Simulation summary

r2SCAN+rVV10 predicts that MgCl2(0001)/Si(110), fit 2 has a work of separation W_sep of 0.144 J m-2, a minimum interfacial distance of 3.55 Å and an interface dipole potential step ΔV of -0.301 eV.

r2SCAN+rVV10 predicts that PtF4(010)/BeO(0001)A has a work of separation W_sep of 2.44 J m-2, a minimum interfacial distance of 1.55 Å and an interface dipole potential step ΔV of 3.94 eV.